| crystal | space group | system | method | remark | E_f [eV] |
|---|---|---|---|---|---|
| monoclinic Pt4Ta | C2/m | neutral N at an interstitial site (N_i), 30-atom supercell, Pt-rich conditions | r2SCAN+D3(BJ)+SOC | doubtful: it includes the strain energy of another functional's geometry | 0.9 |
| trigonal OsHfP | P31m | neutral P-site vacancy (V_P) (next to 3 Hf and 6 Os), pure-element reservoirs, 27-atom supercell | PET-OMAD-S (machine-learned potential) | - | 1.4 |
| Ti6Ge2Si | P31m | neutral Si vacancy, 54-atom cell, from the pure elements | r²SCAN | - | 3.0 |
| trigonal MnMg3N3 | P3 | neutral Mg antisite on the Mn site (Mg_Mn), pure-element reservoirs, 42-atom supercell | WC | doubtful: it includes the strain energy of another functional's geometry | 1.1 |
| tetragonal In5PtZr | P4/mmm | neutral C at an interstitial site (C_i), pure-element reservoirs, 28-atom supercell | LDA | doubtful: it includes the strain energy of another functional's geometry | 2.6 |
| Co4SnSb12 | Im-3 | neutral Co vacancy, 34-atom cell, from the pure elements | HSE | doubtful: it includes the strain energy of another functional's geometry | 1.5 |
| cubic Sc3MgO | Pm-3m | neutral Mg antisite on the Sc site (Mg_Sc), pure-element reservoirs, 40-atom supercell | GGA-PBEsol | - | 1.0 |
| InGaAl2P4 | I-4 | neutral P interstitial, 32-atom cell, from the pure elements | PET-OMat-S (machine-learned potential) | - | 3.1 |
| tetragonal Ga3ZnCu4Ca2 | P-4m2 | neutral Cu antisite on the Ga site (Cu_Ga) (5-fold site), pure-element reservoirs, 30-atom supercell | r2SCAN+D4 | doubtful: it includes the strain energy of another functional's geometry | 1.1 |
| hexagonal AlTi2 | P-62m | neutral Al-site vacancy (V_Al), 36-atom supercell, Al-rich conditions | AM05 | doubtful: it includes the strain energy of another functional's geometry | 3.6 |
| monoclinic Cd2SrK2O4 | C2/m | neutral Sr antisite on the Cd site (Sr_Cd), pure-element reservoirs, 27-atom supercell | optB88-vdW | - | -2.5 |
| trigonal HgCd7S8 | P3m1 | neutral Hg antisite on the Cd site (Hg_Cd) (site 7 of 7), pure-element reservoirs, 48-atom supercell | PBEsol+D3(BJ) | doubtful: it includes the strain energy of another functional's geometry | 0.5 |
| rhombohedral Ti12Zr6O | R-3m | neutral Zr-site vacancy (V_Zr), pure-element reservoirs, 38-atom supercell | r²SCAN | - | 2.5 |
| trigonal ZrHf5C6 | P-3m1 | neutral H at an interstitial site (H_i), pure-element reservoirs, 36-atom supercell | rMS-RPBEl | doubtful: it includes the strain energy of another functional's geometry | 0.9 |
| tetragonal MnTa2 | I4/mmm | neutral Ta-site vacancy (V_Ta), 27-atom supercell, Ta-rich conditions | PET-MAD-S 1.6 (machine-learned potential) | - | 3.2 |
| Pt2Pd3 | I4/mmm | neutral Pd vacancy (next to 8 Pd and 4 Pt), 25-atom cell, Pd-rich | r²SCAN | - | 1.2 |
| trigonal Al5GaP2As4 | P3m1 | neutral Ga antisite on the Al site (Ga_Al) (site 4 of 5), pure-element reservoirs, 48-atom supercell | r2SCAN+D3(BJ)-ATM | - | 0.4 |
| ScAg8 | I4/mmm | neutral Sc interstitial, 27-atom cell, Ag-rich | OFR2 | doubtful: it includes the strain energy of another functional's geometry | 3.9 |
| triclinic CdPbS2 | P1 | neutral Pb-site vacancy (V_Pb) (site 3 of 3), pure-element reservoirs, 24-atom supercell | r2SCAN+rVV10 | - | 2.6 |
| monoclinic Sn3Ge7Si2 | C2 | neutral Ge antisite on the Si site (Ge_Si), pure-element reservoirs, 36-atom supercell | optB88-vdW | doubtful: it includes the strain energy of another functional's geometry | -0.1 |
| Cs2NaScH6 | Fm-3m | neutral Na-on-Sc antisite, 40-atom cell, from the pure elements | HSE | - | 6.8 |
| monoclinic AgCa5 | C2/m | neutral Ca-site vacancy (V_Ca) (10-fold site), 36-atom supercell, Ag-rich conditions | r²SCAN | - | 1.0 |
| cubic potassium copper fluoride | Pm-3m | neutral H at an interstitial site (H_i), pure-element reservoirs, 40-atom supercell | HSE | doubtful: it includes the strain energy of another functional's geometry | 2.0 |
| orthorhombic Cu10MgSr | Pmmm | neutral Cu self-interstitial (Cu_i), pure-element reservoirs, 24-atom supercell | PET-OMAD-S (machine-learned potential) | - | 0.1 |
| La2Pd4GaAs3 | P-4m2 | neutral B interstitial, 30-atom cell, from the pure elements | r2SCAN+SOC | doubtful: it includes the strain energy of another functional's geometry | 2.3 |
| tetragonal Al4Y5La | P4/mmm | neutral Al-site vacancy (V_Al) (site 1 of 2), pure-element reservoirs, 40-atom supercell | r²SCAN | - | 1.3 |
| W3Mo4 | I4/mmm | neutral Mo vacancy (site 1 of 2), 35-atom cell, Mo-rich | MS-PBEl | doubtful: it includes the strain energy of another functional's geometry | 3.5 |
| monoclinic In4NP2As | Pm | neutral As antisite on the N site (As_N), pure-element reservoirs, 32-atom supercell | SOGGA11 | doubtful: it includes the strain energy of another functional's geometry | -1.9 |
| tetragonal Ga2ZnPdSr | I-4m2 | neutral Sr-site vacancy (V_Sr), pure-element reservoirs, 25-atom supercell | HSE | doubtful: it includes the strain energy of another functional's geometry | 3.1 |
| rhombohedral IrBa | R-3m | neutral Ir-site vacancy (V_Ir), 28-atom supercell, Ba-rich conditions | GGA-PBEsol | doubtful | 1.0 |
| tetragonal AuTi | P4/mmm | neutral H at an interstitial site (H_i), 32-atom supercell, Au-rich conditions | GGA-PBEsol | - | -0.3 |
| hexagonal Zn4Mg6Ba | P-6m2 | neutral Mg antisite on the Zn site (Mg_Zn) (8-fold site), pure-element reservoirs, 33-atom supercell | r2SCAN+D3(BJ) | doubtful: it includes the strain energy of another functional's geometry | 0.4 |